Calculations on yttrium substituting for calcium (YCa) in Al4InPt3Ca2 (P-4m2, #115) (12.5% Y) with GGA-PBEsol yield an electronic DOS in a window of about ±0.4 eV centered on the Fermi energy of 0.477 states/eV per atom.
Calculations on the (010) surface of Y3Au4Ga2 (C2/m) (4.5 Å film) with r2SCAN meta-GGA yield a work function φ of 4.0 eV.
With GGA-PBEsol, we obtain for the (11-20) surface of Ag2AuIn (P3m1) (4.5 Å film) a calculated band gap of 0.0 eV.
With GGA-PBEsol, we obtain for a neutral Ar interstitial in Sc3S2 (R-3m) (35-atom cell, Sc-rich) an energy of formation of 3.6 eV.
With PET-OMAD-S (machine-learned potential), we obtain for BaMgGe (Pnma) a Debye temperature from elastic wave velocities of 252.2 K.
Calculations on AlZn3Ag4Ca2 (C222, #21) with r2SCAN meta-GGA (remark: doubtful) yield an electronic DOS in a window of about ±0.4 eV centered on the Fermi energy of 0.397 states/eV per atom.
Calculations on lead substituting for antimony (PbSb) in Hf4SbAs2P (P-6m2, #187) (1 in 4) with GGA-PBEsol (remark: doubtful) yield an energy of substitution of 1.3 eV.
With HSE06 hybrid DFT, we obtain for CuAuCaGe2 (100) (I-4m2, #119) (6.3 Å film) (remark: doubtful) a work function φ of 4.1 eV.
Calculations on a neutral Zr vacancy in Hf3Zr3GaBi2 (P-62m) (27-atom cell, from the pure elements) with r2SCAN meta-GGA yield an energy of formation of 2.6 eV.
Calculations on Al2Y6C (111) (Fm-3m, #225) (22.1 Å film) with N12 yield an electronic DOS in a window of about ±0.2 eV centered on the Fermi energy of 0.723 states/eV per atom.
With MACE-MPA-0 (machine-learned potential), we obtain for Fe3VZr2 (P6_3/mmc, #194) a volume of 15 Å3/atom.
Calculations on Ba6FeCoC8 (P-1) with WC yield an electronic DOS in a window of about ±0.4 eV centered on the Fermi energy of 0.474 states/eV per atom, a spin polarisation in the vicinity of the Fermi level of -27.16 % and a maximum local spin moment of 1.599 μ_B.
Calculations on silicon substituting for palladium (SiPd) in kotulskite (palladium monotelluride) (1 in 16) with optB88-vdW yield an electronic DOS in a window of about ±0.4 eV centered on the Fermi energy of 0.545 states/eV per atom.
With r2SCAN+rVV10, we obtain for bromine substituting for tellurium (Br_Te) (next to 2 Mo and 1 Re) in ReVMo2Te8 (Pmm2, #25) (12.5% Br) (remark: doubtful) a total spin magnetic moment of the cell of 1.299 μ_B.
Calculations on a (100) film of AlBiO3 (about 8 Å thick (on the ordered crystal's own axes), with Y for the outermost Bi) with HSEsol yield a calculated Eg (direct) of 3.938 eV.
With GGA-PBEsol, we obtain for molybdenum substituting for palladium (MoPd) in B2 CuPd (1 in 16) an electronic DOS in a window of about ±0.4 eV centered on the Fermi energy of 0.707 states/eV per atom and a spin polarisation in the vicinity of the Fermi level of 0.81 %.
Calculations on KZrO3 (C2/m) with r2SCAN meta-GGA yield a K0 of 107 GPa.
Calculations on the (100) surface of ZnSeF (C2) (17.0 Å film) with HSEsol yield a calculated Eg (direct) of 2.232 eV.
Calculations on germanium substituting for cadmium (GeCd) in wurtzite-stannite CdCu2SiS4 (1 in 4) with optB88-vdW (remark: doubtful: it includes the strain energy of another functional's geometry) yield an energy of substitution of 1.2 eV.
With GGA-PBEsol, we obtain for hafnium substituting for yttrium (HfY) (next to 3 N) in Y8CN3 (R-3m, #166) (1 in 32) an energy of substitution of 0.3 eV.
Calculations on Sn6SiO8 (I-4m2, #119) with B1WC yield a calculated maximum bandgap in the neighbourhood of the Fermi energy of 2.319 eV and a calculated E_gap (HOMO-LUMO) of 2.319 eV.
Calculations on VTiO4 (P2_12_12_1, #19) with r2SCAN meta-GGA yield a formation enthalpy of -3.0 eV atom⁻¹.
With rigid-ion Morse (force field), we obtain for SnGeSiO6 (11-20) (P312, #149) (4.8 Å film) a surface energy per unit area of 1.7 J/m^2.
Calculations on GaNiTlF6 (11-20) (P312, #149) (5.2 Å film) with PET-OMat-S (machine-learned potential) yield a surface energy per unit area of 0.4 J/m^2.